DFT results

Hg3Li (P6_3/mmc), (0001) surface, slab thickness = 9.6 Å / DFT (PBE) / mean nearest-neighbor separation 3.063 Å / extent of the slab's atomic coordinates along the surface normal 7.797 Å / shortest nearest-neighbor distance 2.906 Å
AuPd (R-3m), (11-20) surface, slab thickness = 10.1 Å / DFT (PBE) / mean nearest-neighbor separation 2.789 Å / extent of the slab's atomic coordinates along the surface normal 8.546 Å / shortest nearest-neighbor distance 2.742 Å
In2Te5 (I4/m), (100) surface, 4.0 Å film / DFT (PBEsol) / mean nearest-neighbor separation 2.823 Å / extent of the slab's atomic coordinates along the surface normal 2.997 Å / shortest nearest-neighbor distance 2.785 Å
Ba2S6ScTa (R-3), (11-20) surface, slab thickness = 14.1 Å / DFT (PBE) / mean nearest-neighbor separation 2.532 Å / extent of the slab's atomic coordinates along the surface normal 13.30 Å / shortest nearest-neighbor distance 2.278 Å
HfPtS4 (P2/m), sheet, 1 layer / rev-vdW-DF2 (remark: doubtful: the cell's symmetry or starting geometry may have kept it from a lower structure) / mean nearest-neighbor separation 2.448 Å / out-of-plane distance between the outermost atoms 2.971 Å
ordered PbSe0.5Te0.5 (Pmc2_1), (110) surface, slab thickness = 6.3 Å / DFT (PBEsol) / mean nearest-neighbor separation 2.903 Å / extent of the slab's atomic coordinates along the surface normal 3.351 Å / shortest nearest-neighbor distance 2.785 Å
C3NbTa2 (Immm), (001) surface, slab thickness = 14.2 Å / DFT (PBEsol) / mean nearest-neighbor separation 2.175 Å / extent of the slab's atomic coordinates along the surface normal 12.63 Å / shortest nearest-neighbor distance 2.086 Å
MgNiTe4 (P2_1/c), (001) surface, slab thickness = 13.4 Å / DFT (PBEsol) / mean nearest-neighbor separation 2.606 Å / extent of the slab's atomic coordinates along the surface normal 11.85 Å / shortest nearest-neighbor distance 2.523 Å
PbSnBr4 (C2/m), sheet, 2 layers / rev-vdW-DF2 / mean nearest-neighbor separation 3.021 Å / out-of-plane distance between the outermost atoms 9.819 Å / mean spacing of neighbouring layers 6.404 Å
MoFe2B4, (001) film, about 12 Å thick, with Os for the outermost Fe / DFT (PBEsol) / mean nearest-neighbor separation 1.968 Å / out-of-plane distance between the outermost atoms 11.14 Å / separation between a replacement atom and the closest atom in the rest of the thin film 2.168 Å
ordered In0.5Ga0.5As0.5Sb0.5 (P3m1), (11-20) surface, slab thickness = 8.6 Å / DFT (PBEsol) / mean nearest-neighbor separation 2.556 Å / extent of the slab's atomic coordinates along the surface normal 7.610 Å / shortest nearest-neighbor distance 2.441 Å
Fe2TiV (P4/mmm), (110) surface, slab thickness = 8.1 Å / DFT (PBEsol) (remark: doubtful) / mean nearest-neighbor separation 2.391 Å / extent of the slab's atomic coordinates along the surface normal 6.429 Å / shortest nearest-neighbor distance 2.281 Å
CIn2S (R3m), (11-20) surface, slab thickness = 5.8 Å / DFT (PBE) / mean nearest-neighbor separation 2.264 Å / extent of the slab's atomic coordinates along the surface normal 4.191 Å / shortest nearest-neighbor distance 2.137 Å
alpha-cristobalite O2Si (P4_12_12), (001) surface, slab thickness = 7.1 Å / DFT (PBE) / mean nearest-neighbor separation 1.599 Å / extent of the slab's atomic coordinates along the surface normal 6.314 Å / shortest nearest-neighbor distance 1.533 Å
CuMnAs (P4/nmm), (100) surface, 8.9 Å film / DFT (PBEsol) (remark: not the ground state) / mean nearest-neighbor separation 2.415 Å / extent of the slab's atomic coordinates along the surface normal 7.529 Å / shortest nearest-neighbor distance 2.354 Å
Sn2Pt2Se7S, sheet / DFT-LDA / mean nearest-neighbor separation 2.489 Å / out-of-plane distance between the outermost atoms 3.016 Å / cell parameter a 7.419 Å / unit-cell edge length b 12.82 Å / average distance between S and its 3 nearest neighbours 2.448 Å / average distance between Se and its 3 nearest neighbours 2.591 Å
MnZn (Pm-3m), (110) surface, 8.3 Å film / DFT (PBEsol) / mean nearest-neighbor separation 2.559 Å / extent of the slab's atomic coordinates along the surface normal 6.678 Å / shortest nearest-neighbor distance 2.555 Å
IrSi2Ti (Pmc2_1), (010) surface, slab thickness = 14.0 Å / DFT (PBE) / mean nearest-neighbor separation 2.415 Å / extent of the slab's atomic coordinates along the surface normal 13.53 Å / shortest nearest-neighbor distance 2.326 Å
IrMn3, (0001) slab, roughly 8 Å in thickness, outermost Mn sites occupied by Mg / DFT (PBEsol) / mean nearest-neighbor separation 2.438 Å / out-of-plane distance between the outermost atoms 6.938 Å / separation between a replacement atom and the closest atom in the rest of the thin film 2.642 Å
zinc-blende InP (F-43m), (110) surface, slab thickness = 8.4 Å / DFT (PBE) / mean nearest-neighbor separation 2.550 Å / extent of the slab's atomic coordinates along the surface normal 6.801 Å / shortest nearest-neighbor distance 2.540 Å
CoFe4 (I4/mmm), (001) surface, slab thickness = 7.1 Å / DFT (PBE) / mean nearest-neighbor separation 2.448 Å / extent of the slab's atomic coordinates along the surface normal 5.641 Å / shortest nearest-neighbor distance 2.445 Å
InAlN2 (P3m1), (11-20) surface, 6.6 Å film / DFT (PBEsol) / mean nearest-neighbor separation 1.902 Å / extent of the slab's atomic coordinates along the surface normal 5.300 Å / shortest nearest-neighbor distance 1.809 Å
CrB-type BNb, (001) surface, slab thickness = 9.5 Å / DFT (PBEsol) / mean nearest-neighbor separation 2.064 Å / extent of the slab's atomic coordinates along the surface normal 7.746 Å / shortest nearest-neighbor distance 1.769 Å
AuGeSc (P6_3mc), (11-20) surface, slab thickness = 6.5 Å / DFT (PBE) / mean nearest-neighbor separation 2.682 Å / extent of the slab's atomic coordinates along the surface normal 5.043 Å / shortest nearest-neighbor distance 2.606 Å